Calculated properties

r²SCAN run on cubic MgCuP in #216, (331) surface (remark: may be polar) finished: surface energy = 0.84 J/m²